1. BN in F-43m, C on N's site next to O on N's site, charge +1, spin 1/2, about C1 symmetry, nucleus: B with 1 C at 1.53 Å, 2 N at 1.53 to 1.54 Å and 1 O at 1.67 Å, 1.53 Å from the atom with the most spin: HSE nuclear quadrupole coupling constant of ¹¹B 3.01 MHz, η 0.65, N↑ − N↓ in the atom's Voronoi cell 0.001 electrons, s-orbital spin population in the atom's PAW sphere -0.003 electrons, l = 1 component of the spin population in the atom's PAW sphere -0.005 electrons